Simulation summary

DFT-PBEsol predicts that CrN (space group I4/mmm) (+2.4% biaxial strain in the (100) plane) has a net magnetization of 0.0 μB per atom. PBEsol+D3 predicts that zinc-blende BeSe (space group F-43m) has a volume of 17 Å3/atom.